First-principles data

* a-In–Ga–Zn–O with cation ratio In:Ga:Zn = 4:1:1, O atom (bonded to 4 In; 2.92 Å from the defect) at an O vacancy holding one H (charge -1; as H on metal; the missing O was bonded to 1 In and 2 Ga; nearest metals Zn at 1.7 Å, In at 1.8 Å, In at 2.3 Å, In at 2.4 Å and Ga at 3.5 Å): LAK on r²SCAN geometries (remark: such values missed their lab check; a learned potential made the glass; metals trap two of the electrons, and in HSE06 such forms are almost never as stable as charge +1) ¹⁷O C_Q 1.92 MHz
* diamond cubic Si (space group Fd-3m), Pb on Si's site, neutral: r²SCAN + T-matrix and Boltzmann transport (remark: this method missed its lab check) defect concentration at which κ_latt(300 K) is 10% below its defect-free value 1.4e+18 cm⁻³, defect concentration at which κ_latt(300 K) is 50% below its defect-free value 4.4e+19 cm⁻³
* gas-phase ligand-exchange reaction WF6 + AlCl3 → WClF5 + AlCl2F: r²SCAN-D4//ωB97X-D3(BJ) (remark: not checked against measurements; a lower saddle may exist) TS enthalpy at 298 K relative to separated reactants (singlet pathway, step 2 of 2) 29.5 kJ mol⁻¹
* the gas-phase ion-pair formation e⁻ + ZnMe(hmds) → ZnMe⁺ + hmds⁻ + e⁻, hmds: bis(trimethylsilyl)amido: PBE0-D3(BJ)//ωB97X-D3(BJ) (remark: not checked against measurements) thermodynamic threshold (T = 0 K) 8.78 eV
* gaseous In(MeCp), name: (methylcyclopentadienyl)indium: PBE0-D3(BJ)//ωB97X-D3(BJ) (remark: not checked against measurements; more diffuse functions might bind the anion more; the ion is at best metastable) adiabatic electron affinity (AEA) -0.10 eV, VDE of the anion 0.17 eV
* amorphous InGaZnO4 of low density (5.53 g/cm³), O atom (bonded to 1 In and 3 Zn; 3.81 Å from the defect) at an O vacancy (charge 0; the missing O was bonded to 1 In, 1 Ga and 1 Zn; nearest metals Ga at 1.6 Å, In at 1.8 Å, Zn at 1.9 Å, Zn at 3.1 Å and Zn at 3.1 Å): LAK on r²SCAN geometries (remark: such values missed their lab check; a learned potential made the glass; includes a lasting rearrangement of the glass) ¹⁷O C_Q -3.56 MHz
* clean Cu(111) compared with amorphous HfO2 with an OH density of 6.7 nm⁻², initial uptake of dichlorobis(cyclopentadienyl)hafnium after the inhibitor butanethiol (100 Pa; a layer with a one-molecule gap in each cell wherever it stays), precursor at 10 Pa: transition-state theory on r²SCAN+rVV10 (no better than guessing on published processes) (remark: this method missed its lab check on sticking probabilities; first steps on ideal surfaces, not a film's selectivity; one patch of a glass that a learned potential made; the limits are for a further step that takes 1 s or no time; this approach missed its lab check on selectivity; uptake on Cu(111) is rough; uptake on HfO2 is rough) log10 uptake-rate ratio, Cu(111) over HfO2, at 150 °C (lower bound) -30.0, log10 uptake-rate ratio, Cu(111) over HfO2, at 250 °C (lower bound) -27.1, upper limit of log10(R_Cu(111)/R_HfO2) for uptake at 150 °C -27.1, upper limit of log10(R_Cu(111)/R_HfO2) for uptake at 250 °C -22.4
* amorphous SiO2 with 4.1 OH per nm², reaction O-[C4H12NSi]* + MoCl5 → O-MoCl4* + [C4H12NSi]Cl at a full inhibitor layer of bis(dimethylamino)dimethylsilane (bound by SiMe2(NMe2)2 + H* → SiC4H12N* + C2H7N; 2.1 per nm²), less one molecule per cell,, 1.45 nm² cell: rev-vdW-DF2//r²SCAN+rVV10 (remark: not checked against measurements; one patch of a glass that a learned potential made; the reference layer relaxed to a lower form; the slab has a lower form) ΔE‡ relative to the separated reactants 1.51 eV, Ea from the adsorbed state 2.19 eV, reaction energy to the adsorbed products, relative to the separated reactants -0.23 eV, net reaction energy with reactants and products at infinite separation 0.23 eV